We ran r2SCAN+rVV10 on Cu/Ag(2 ML)/Mo(110) (single adatom, pseudomorphic film) (remark: the added element's arrangement is assumed) and found that its energy change on exchange with a surface atom is -0.336 eV.
We ran r2SCAN+rVV10 on the Mo monomer on Ta(110) with a quarter of the first-layer atoms replaced by Pt (remark: the added element's arrangement is assumed) and found that its energy change on exchange with a surface atom is -0.563 eV.
When the Mo monomer on Cu(111) with a quarter of the first-layer atoms replaced by Bi is calculated with r2SCAN+rVV10 (remark: the adatom is metastable, as it's lower once it enters or rearranges the surface; functionals disagree on its spin; the added element's arrangement is assumed), the energy change on exchange with a surface atom is -1.421 eV.
When Ru/Pd(2 ML)/W(110) (single adatom, pseudomorphic film) is calculated with r2SCAN+rVV10 (remark: the adatom is metastable, as it's lower once it enters or rearranges the surface; the added element's arrangement is assumed), the energy change on exchange with a surface atom is -0.142 eV.
We ran r2SCAN+rVV10 on Ru_1 on Ir(100) and found that its energy change on exchange with a surface atom is 0.353 eV.
We ran PBEsol on a single Ru adatom on two layers of pseudomorphic Cu on Rh(111) (remark: the added element's arrangement is assumed) and found that its energy change on exchange with a surface atom is -1.326 eV.